First-principles data

Q: What does DFT (r2SCAN) give for germanium interstitial migration in cubic scandium oxide [#206] (path: the lowest for long-range travel, charge 0) (remark: a rival form or path lies close; it may have changed its form; not checked against measurements)?
A: The migration energy at +2% biaxial strain in the (001) plane for the most favorable orientation is 0.977 eV.